formula, symmetry, method, result
La4Ni2Au, "Cc, No. 9", r2SCAN, V/N 26.2 Å³/atom
YPd2Ga3, "Cmcm, No. 63", r2SCAN, computed energy gap 0.00 eV
Ra2Cu2CmNbO8, "P4/mmm, No. 123", r2SCAN, VB1–VB2 splitting in the spin channel of the VBM 0.16 eV
SrCa2F, Fd-3m, r²SCAN+rVV10, Bader partial charge averaged over Sr sites 1.06 e; Bader partial charge averaged over Ca sites -0.03 e; Bader partial charge averaged over F sites -0.99 e
Sc6C2PSe3, C2/m, r2SCAN, partial DOS of Sc 3d states at EF per eV and Sc atom 0.35; partial DOS of C 2p states at EF per eV and C atom 0.034; partial DOS of P 3p states at EF per eV and P atom 0.046; partial DOS of Se 4p states at EF per eV and Se atom 0.037
CaLaO2(O2), "Cm, No. 8", r2SCAN, electron density-of-states effective mass 2.8 m0; conduction-band effective DOS at 300 K 1.2e+20 per cm³; CB1–CB2 separation within the CBM spin channel 4.22 eV; energy separation to the opposite-spin conduction band minimum 4.05 eV; hole effective mass 2.7 m0; mdh* 1.9 m0
Bi3MgZn2O8, "P-1, No. 2", r2SCAN, second-order elastic constant C11 157 GPa; second-order elastic constant C12 61.9 GPa; second-order elastic constant C13 53.9 GPa; second-order elastic constant C22 166 GPa; second-order elastic constant C23 53.9 GPa; second-order elastic constant C33 111 GPa
NaFeO3, "R-3, No. 148", r²SCAN+U, formation energy -1.36 eV/atom